Calculated properties

With r²SCAN on r²SCAN+rVV10 geometries, we obtain for a surface Ru atom (bonded to O and 9 Ru, and to 2 C of the adsorbate; 1.0 Å below the adsorbate-free surface's top heavy atom) beside intact adsorbed benzaldehyde on (2×2)-O/Ru(0001) (0.25 ML, hcp hollow) (adsorbate coverage of 0.99 per nm²) (remark: a bond of the surface opens) a Ru Bader charge (ground state) of 0.24 e and a final-state partial charge on Ru from Bader analysis, including the charge of the core hole of -0.07 e.